Compound; Symmetry; Case; Functional; Volume [Å³ per atom]
magnesium carbide (Mg2C3); No. 58; (001)-plane biaxial strain: +2%; PET-OMat-S (machine-learned potential); 13.2
InAlB2N4; I-42m; -; B1WC; 8.9
mercury hafnium nitride (HgHfN2); No. 156; -; PET-OMAD-S+D3(BJ) (machine-learned potential); 13.4
strontium silver gold oxide (Sr4AgAuO6); No. 63; under 20 GPa; GGA-PBEsol; 13.2
Sc-Au-Sn compound ScAuSn5; No. 123; -; HSE; 25.1
magnesium yttrium selenide (MgY2Se4); No. 82; -; r²SCAN; 33.3
hafnium cobalt phosphide (HfCo2P2); No. 139; -; GGA-PBEsol; 12.3
Mo3S4Te2; P3m1; -1% biaxial strain in the (0001) plane; r2SCAN+D3(BJ); 20.4